Simulation summary

Cs3PSeS2 (Cc) by r²SCAN → ΔE relative to the Cm ordered structure (67% unlike pairs) -0.744 meV atom⁻¹
HgLi2SiSSe3 (P1), ordered, space group P1, 50% unlike pairs by PBE0 (remark: doubtful: it includes the strain energy of another functional's geometry) → ΔE relative to the Cm ordered structure (67% unlike pairs) 4.894 meV atom⁻¹
Mg2AgGaTe3Se (Cm), Cm order with 50% unlike pairs by HSE → ΔE relative to the Cm ordered structure (67% unlike pairs) 19.50 meV atom⁻¹
Cu2MgSiSSe3 (P1), ordered, space group P1, 67% unlike pairs by r²SCAN → ΔE relative to the Cm ordered structure (67% unlike pairs) 10.01 meV atom⁻¹
Cu2MgSiS2TeSe (P1) by PET-OMat-S (machine-learned potential) → ΔE relative to the Cm ordered structure (67% unlike pairs) 14.42 meV atom⁻¹
SnIn2CdAs3P (Cc) by SOGGA11 (remark: doubtful: it includes the strain energy of another functional's geometry) → ΔE relative to the Cm ordered structure (67% unlike pairs) 14.71 meV atom⁻¹
Zn2HgMgTeSe3 (Cc) by HSE → ΔE relative to the Cm ordered structure (67% unlike pairs) -2.264 meV atom⁻¹
HgLi2SiS3Se (Cc) by OFR2 (remark: doubtful: it includes the strain energy of another functional's geometry) → ΔE relative to the Cm ordered structure (67% unlike pairs) 9.113 meV atom⁻¹
ZnAg2SiSSe3 (Cm), ordered, space group Cm, 50% unlike pairs by PET-OMAD-S (machine-learned potential) → ΔE relative to the Cm ordered structure (67% unlike pairs) -18.12 meV atom⁻¹